compound & symmetry & case & functional & remark & surface energy [J/m2] \\
\hline
tetragonal Hf$_4$NbC$_2$N$_3$(110) slab & No. 107 & 6.8 Å slab & r2SCAN & - & 1.65 \\
Ba2MgSeO6 & Fm-3m & (110) surface, 11.2 Å film & SOGGA & doubtful: it includes the strain energy of another functional's geometry & 1.17 \\